Computed values

Compound	System	Theory	Remark	Result
amorphous SiO2 with 4.1 OH per nm²	reaction O-H* + AlMe2(OiPr) → O-AlMe2* + iPrOH (AlMe2(OiPr) = isopropoxodimethylaluminium) at a full inhibitor layer of acetic acid (bound by AcOH + OH* → C2H3O2* + H2O; 3.4 per nm²), 1.45 nm² cell, gas at 10 Pa	transition-state theory on r2SCAN+rVV10	not checked against measurements; one patch of a glass that a learned potential made; the slab has a lower form; with estimated vibrations	log10 of the site-normalised net rate (s⁻¹) at 150 °C, parallel reactions not considered 1.9; log10 of the site-normalised net rate (s⁻¹) at 250 °C, parallel reactions not considered 1.2; log10 of the site-normalised net rate (s⁻¹) at 350 °C, parallel reactions not considered 0.4
bare W(110) slab	reaction [C2H3O2]* + Mo(CO)6 → [C2H3O2]Mo(CO)5* + CO at a full inhibitor layer of acetic acid (bound by AcOH → C2H3O2* + ½ H2; 7.4 per nm²), A = 1.48 nm², P = 10 Pa	transition-state theory on rev-vdW-DF2//r2SCAN+rVV10	not checked against measurements; with estimated vibrations	log10 of the site-normalised net rate (s⁻¹) at 150 °C, parallel reactions not considered -15.5; log10 of the site-normalised net rate (s⁻¹) at 250 °C, parallel reactions not considered -13.0; log10 of the site-normalised net rate (s⁻¹) at 350 °C, parallel reactions not considered -11.3
Si(100)-(2×1) with H-Si-Si-H surface dimers (one H per dimer atom)	reaction Si-H* + PH2(tBu) → Si-PH(tBu)* + H2 (PH2(tBu) = (tert-butyl)phosphine), A = 1.18 nm², P = 10 Pa	transition-state theory on r2SCAN+rVV10	this method missed its lab check on sticking probabilities; with estimated vibrations	log10 of the site-normalised net rate (s⁻¹) at 150 °C, parallel reactions not considered -18.3; log10 of the site-normalised net rate (s⁻¹) at 250 °C, parallel reactions not considered -14.8; log10 of the site-normalised net rate (s⁻¹) at 350 °C, parallel reactions not considered -12.4; log10 of the site-normalised net rate (s⁻¹) at 450 °C, parallel reactions not considered -10.6
bare Mo(110)	reaction Ru(EtCp)2 → C14H17Ru* + H* (by C-H scission; Ru(EtCp)2 = bis(ethylcyclopentadienyl)ruthenium) at a full inhibitor layer of acetylacetone (enol) (bound by Hacac → C5H7O2* + ½ H2; 3.3 per nm²), 1.54 nm² cell, gas at 10 Pa	transition-state theory on r2SCAN+rVV10	not checked against measurements; assumes that the H is carried off; with estimated vibrations	log10 of the site-normalised net rate (s⁻¹) at 150 °C, parallel reactions not considered -22.1; log10 of the site-normalised net rate (s⁻¹) at 250 °C, parallel reactions not considered -18.2; log10 of the site-normalised net rate (s⁻¹) at 350 °C, parallel reactions not considered -15.5
non-crystalline Si<sub>3</sub>N<sub>4</sub> with 4.3 surface NH<sub>2</sub> and 4.3 surface NH per square nanometer	reaction N-H* + Mo(MeCp)(CO)2(NO) → N-Mo(CO)2(NO)* + MeCpH (Mo(MeCp)(CO)2(NO) = dicarbonyl(methylcyclopentadienyl)(nitrosyl)molybdenum) at a full inhibitor layer of acetylacetone (enol) (bound by Hacac + NH2* → C5H7O2* + NH3; 3.4 per nm²), less one molecule per cell,, A = 1.16 nm², P = 10 Pa	transition-state theory on rev-vdW-DF2//r2SCAN+rVV10	not checked against measurements; an unconfirmed saddle; its edge-sharing tetrahedra may be unusually reactive; one patch of a glass that a learned potential made; the separated products may be too high; the slab has a lower form; with estimated vibrations	log10 of the site-normalised net rate (s⁻¹) at 150 °C, parallel reactions not considered -24.7; log10 of the site-normalised net rate (s⁻¹) at 250 °C, parallel reactions not considered -20.4; log10 of the site-normalised net rate (s⁻¹) at 350 °C, parallel reactions not considered -17.5
bare TiN(100) surface	reaction MoO2Cl2 → MoO2Cl* + Cl* at a full inhibitor layer of pivalic acid (bound by tBuCOOH → C5H9O2* + ½ H2; 3.9 per nm²), A = 1.78 nm², P = 10 Pa	transition-state theory on r2SCAN+rVV10	not checked against measurements; a product has no bond to the surface, and might desorb; its electronic state is in doubt; the adsorbed precursor is ionized, so this holds only at about one per cell; the product can fall back, so it assumes a further step that takes 1 s; the reference layer relaxed to a lower form; with estimated vibrations	log10 of the site-normalised net rate (s⁻¹) at 250 °C, parallel reactions not considered -20.6; log10 of the site-normalised net rate (s⁻¹) at 400 °C, parallel reactions not considered -19.2; log10 of the site-normalised net rate (s⁻¹) at 550 °C, parallel reactions not considered -18.3
bare Cu(111) slab	reaction Hf(NEtMe)4 → C12H31HfN4* + H* (by C-H scission; Hf(NEtMe)4 = tetrakis(ethylmethylamido)hafnium) at a full inhibitor layer of acetic acid (bound by AcOH → C2H3O2* + ½ H2; 6.7 per nm²), A = 1.48 nm², P = 10 Pa	transition-state theory on optB88-vdW//r2SCAN+rVV10	not checked against measurements; a product has no bond to the surface, and might desorb; assumes that the H is carried off; the inhibitors move aside, over an unknown barrier; with estimated vibrations	log10 of the site-normalised net rate (s⁻¹) at 150 °C, parallel reactions not considered -24.7; log10 of the site-normalised net rate (s⁻¹) at 250 °C, parallel reactions not considered -20.8; log10 of the site-normalised net rate (s⁻¹) at 350 °C, parallel reactions not considered -18.1
OH-covered wurtzite CoO(0001) (5.7 bridging OH/nm²) as a model for the native oxide on Co	reaction [C4H9S]* + Ru(EtCp)2 → EtCp* + [C4H9S]Ru(EtCp) (Ru(EtCp)2 = bis(ethylcyclopentadienyl)ruthenium) at a full inhibitor layer of butanethiol (bound by BuSH + OH* → C4H9S* + H2O; 5.7 per nm²), A = 1.40 nm², P = 10 Pa	transition-state theory on HSE06-D3(BJ)//r2SCAN+rVV10	not checked against measurements; a structure isn't fully relaxed; from a constrained structure, not a true saddle; the final products' energy is unknown; with estimated vibrations	log10 of the site-normalised net rate (s⁻¹) at 150 °C, parallel reactions not considered -115.2; log10 of the site-normalised net rate (s⁻¹) at 250 °C, parallel reactions not considered -93.5; log10 of the site-normalised net rate (s⁻¹) at 350 °C, parallel reactions not considered -78.6
hydroxylated monoclinic ZrO2(-111), with 4.5 bridging OH per nm²	reaction C4H12NOSi* + H2 → C4H13NOSi + H* at a full inhibitor layer of bis(dimethylamino)dimethylsilane (bound by SiMe2(NMe2)2 + H* → SiC4H12N* + C2H7N; 2.3 per nm²), 1.33 nm² cell, gas at 10 Pa	transition-state theory on rev-vdW-DF2//r2SCAN+rVV10	r2SCAN+rVV10 missed its lab check on layers' densities and losses; a higher saddle may lie on the way; other bonds change too; with estimated vibrations	log10 of the site-normalised net rate (s⁻¹) at 150 °C, parallel reactions not considered -20.6; log10 of the site-normalised net rate (s⁻¹) at 250 °C, parallel reactions not considered -14.9; log10 of the site-normalised net rate (s⁻¹) at 350 °C, parallel reactions not considered -11.4; log10 of the site-normalised net rate (s⁻¹) at 450 °C, parallel reactions not considered -9.5
bare Ru(0001)	reaction MoCl5 → MoCl4* + Cl* at a full inhibitor layer of trimethoxy(propyl)silane (bound by Si(nPr)(OMe)3 → SiC6H15O3* + ½ H2; 1.9 per nm²), less one molecule per cell,, 1.57 nm² cell, gas at 10 Pa	transition-state theory on optB88-vdW//r2SCAN+rVV10	not checked against measurements; other bonds change too; the product can fall back, so it assumes a further step that takes 1 s; with estimated vibrations	log10 of the site-normalised net rate (s⁻¹) at 250 °C, parallel reactions not considered 4.0; log10 of the site-normalised net rate (s⁻¹) at 400 °C, parallel reactions not considered 3.6; log10 of the site-normalised net rate (s⁻¹) at 550 °C, parallel reactions not considered 3.2
amorphous Al2O3 with 7.2 OH per nm²	reaction O-[C4H12NSi]* + MoF6 → O-MoF5* + [C4H12NSi]F at a full inhibitor layer of bis(dimethylamino)dimethylsilane (bound by SiMe2(NMe2)2 + H* → SiC4H12N* + C2H7N; 1.8 per nm²), less one molecule per cell,, 1.11 nm² cell, gas at 10 Pa	transition-state theory on HSE06-D3(BJ)//r2SCAN+rVV10	not checked against measurements; from a constrained structure, not a true saddle; one patch of a glass that a learned potential made; other bonds change too; the slab has a lower form; with estimated vibrations	log10 of the site-normalised net rate (s⁻¹) at 250 °C, parallel reactions not considered -1.7; log10 of the site-normalised net rate (s⁻¹) at 400 °C, parallel reactions not considered -1.5; log10 of the site-normalised net rate (s⁻¹) at 550 °C, parallel reactions not considered -1.4
amorphous HfO<sub>2</sub> with 6.7 OH per 100 Å² of surface	reaction O-H* + Hf(OtBu)4 → O-Hf(OtBu)3* + tBuOH (Hf(OtBu)4 = tetrakis(tert-butoxo)hafnium) at a full inhibitor layer of bis(dimethylamino)dimethylsilane (bound by SiMe2(NMe2)2 + H* → SiC4H12N* + C2H7N; 1.7 per nm²), less one molecule per cell,, A = 1.19 nm², P = 10 Pa	transition-state theory on ωB97M-V//r2SCAN+rVV10	not checked against measurements; crowded by its periodic images; one patch of a glass that a learned potential made; with estimated vibrations	log10 of the site-normalised net rate (s⁻¹) at 150 °C, parallel reactions not considered 4.1; log10 of the site-normalised net rate (s⁻¹) at 250 °C, parallel reactions not considered 3.8; log10 of the site-normalised net rate (s⁻¹) at 350 °C, parallel reactions not considered 2.2
bare Pt(111) slab	reaction HfCpCl3 → C5H4Cl3Hf* + H* (by C-H scission; HfCpCl3 = trichloro(cyclopentadienyl)hafnium), A = 1.07 nm², P = 10 Pa	transition-state theory on rev-vdW-DF2//r2SCAN+rVV10	this method missed its lab check on sticking probabilities; assumes that the H is carried off; its electronic state is in doubt; with estimated vibrations	log10 of the site-normalised net rate (s⁻¹) at 150 °C, parallel reactions not considered 4.1; log10 of the site-normalised net rate (s⁻¹) at 250 °C, parallel reactions not considered 4.1; log10 of the site-normalised net rate (s⁻¹) at 350 °C, parallel reactions not considered 3.8; log10 of the site-normalised net rate (s⁻¹) at 450 °C, parallel reactions not considered 3.2
Cu<sub>2</sub>O(100) model of the Cu native oxide, with 5.6 bridging OH sites per nm²	reaction O-H* + CoCp2 → O-Co(C5H5)* + CpH (CoCp2 = bis(cyclopentadienyl)cobalt), A = 1.43 nm², P = 10 Pa	transition-state theory on optB88-vdW//r2SCAN+rVV10	r2SCAN+rVV10 missed its lab check on sticking probabilities; a spin crossing wasn't calculated; its electronic state is in doubt	log10 of the site-normalised net rate (s⁻¹) at 150 °C, parallel reactions not considered -6.3; log10 of the site-normalised net rate (s⁻¹) at 250 °C, parallel reactions not considered -5.4; log10 of the site-normalised net rate (s⁻¹) at 350 °C, parallel reactions not considered -4.7; log10 of the site-normalised net rate (s⁻¹) at 450 °C, parallel reactions not considered -4.2
pristine C54-TiSi<sub>2</sub>(001)	reaction Ru(acac)2(CO)2 → Ru(acac)2(CO)* + CO* (with further changes of bonds; Ru(acac)2(CO)2 = bis(acetylacetonato)dicarbonylruthenium), A = 1.57 nm², P = 10 Pa	transition-state theory on r2SCAN+rVV10	this method missed its lab check on sticking probabilities; a lower path may exist; a lower, reacted state exists; includes a rearrangement of the surface; other bonds change too; the adsorbed molecule has a nearly broken bond; the product can fall back, so it assumes a further step that takes 1 s; the slab has a lower form; with estimated vibrations	log10 of the site-normalised net rate (s⁻¹) at 150 °C, parallel reactions not considered -14.4; log10 of the site-normalised net rate (s⁻¹) at 250 °C, parallel reactions not considered -11.0; log10 of the site-normalised net rate (s⁻¹) at 350 °C, parallel reactions not considered -9.1; log10 of the site-normalised net rate (s⁻¹) at 450 °C, parallel reactions not considered -7.8